First-principles data

Formula	Symmetry	Case	Functional	Calculated band gap [eV]
GeSiS2Se2	C2, #5	-	HSE06@PBE	2.5
InGaSSe	P-6m2, #187	-	HSE06	1.4
GaInAsN	R3m, #160	-	SCAN	0.0
In2AlP2Sb	Imm2, #44	+2% uniaxial strain along [001]	PBE0@PBE	1.5
Nb4V2C3N3	P3m1, #156	+3% biaxial strain in the (11-20) plane	PBEsol	0.0
scandium indium aluminum oxide ScInAl2O6	R3, #146	-	HSEsol	5.1
Sn3GeO4	P21, #4	-2% biaxial strain in the (010) plane	HSE06@PBE	2.1
Ge4S2SeTe	Cm, #8	+1.5% uniaxial strain along [001]	rSCAN	0.4